Simulation summary

Compound; System; Functional; Remark; Nuclear quadrupole coupling constant C_Q of ⁶⁷Zn [MHz]; Quadrupolar asymmetry parameter ηQ
amorphous-phase InGaZnO₄; "Zn atom (with a share of the trapped electrons; neighbours O at 1.99, 2.02 and 2.03 Å; nearest metal In at 2.55 Å; 5.51 Å from the defect) at interstitial H (charge -1; as a hydroxyl; nearest metals Zn at 2.5 Å, Ga at 2.6 Å, Ga at 2.6 Å, Zn at 2.7 Å and In at 3.0 Å)"; HSE06 on r²SCAN geometries; "such values missed their lab check; a learned potential made the glass; it may ionize in a larger cell; metals trap two of the electrons, and in HSE06 such forms are almost never as stable as charge +1; includes a lasting rearrangement of the glass"; -13.1; 0.38